Formula, Symmetry, System, Functional, Result
orthorhombic ordered In0.5Al0.5As0.5Sb0.5, Pmn2_1, "(110) surface, 7.5-Å-thick slab", PBEsol, calculated band gap 1.1 eV
ZrPdGe, Cmc21, -, r2SCAN, volume 18 Å³/atom
Mn2Ni3Cu, P4/mmm, -, PBEsol+DMFT, largest lasting moment of a d shell in the paramagnet 3.603 μB; largest instantaneous moment of a d shell 3.746 μB
orthorhombic ordered Ta0.25Nb0.75W, Pmmm, -, PBEsol, formation energy -0.1 eV/atom